Calculated properties

compound	space group	theory	transverse speed of sound in a polycrystal [km/s]	elastic Debye temperature [K]
BGa2P3	P3m1	PBEsol	4.075	521.2